{"formula": "monoclinic GeMg2N4Sn", "sg": "Pc", "case": "+2% axial strain in the [001] direction", "xc": "PBEsol", "longest Mg–X distance (X = first-shell neighbor) [Å]": 2.135, "mean ε_trans [%]": -0.553}
{"formula": "hexagonal Al2CO", "sg": "P-6m2", "xc": "HSE06", "theoretical bandgap energy [eV]": 3.0}
{"formula": "rhombohedral AlGa2InO6", "sg": "R3", "case": "(0001) plane strained biaxially by +2.4%", "xc": "PBEsol", "lowest q = 0 optical phonon frequency ν_opt (minus sign if imaginary) [1/cm]": 144.1, "mean high-frequency relative permittivity": 4.423, "direction-averaged n(0)": 2.103, "birefringence n∥ − n⊥ relative to the optic axis": -0.047}
{"formula": "monoclinic ordered NbAs0.25P0.75", "sg": "C2", "case": "(001) plane strained biaxially by +0.5%", "xc": "PBE", "unit-cell edge length a [Å]": 4.800, "cell parameter along the b axis [Å]": 11.55, "unit-cell edge length c [Å]": 4.766, "D_calc [g/cm3]": 6.777, "⟨dNN⟩ [Å]": 2.552, "minimum first-shell coordination distance d_min of Nb [Å]": 2.539}
{"formula": "GaN", "case": "(0001) plane strained biaxially by +2%", "xc": "r²SCAN", "theoretical bandgap energy [eV]": 2.1, "experiment": "unstrained GaN (P63mc): band gap = 3.4 eV (bulk)"}
{"formula": "monoclinic Ge2Sb2Te5", "sg": "Cm", "xc": "HSE03", "theoretical bandgap energy [eV]": 0.0, "experiment": "Ge2Sb2Te5 (hexagonal): optical gap = 0.5 eV (indirect, r = 2, approximate, Tauc plot)"}
{"formula": "monoclinic PbS2Sn", "sg": "C2/m", "xc": "HSE06", "remark": "doubtful: the step to a band edge, which was taken from another method's bands, may not hold here", "theoretical bandgap energy [eV]": 0.2, "experiment": "PbS2Sn (Pnma): optical gap = 1.05 eV"}
{"formula": "trigonal GeMgN2", "sg": "P3m1", "xc": "PET-OMat-S (machine-learned potential)", "volume per atom [Å³ per atom]": 12}